DFT results

MoW3O12 in Cm | PBEsol (remark: doubtful: the cell and its end members may not have kept one structure) | WO3–MoO3 mixing energy (P-421m endmembers as reference): 1.478 meV atom⁻¹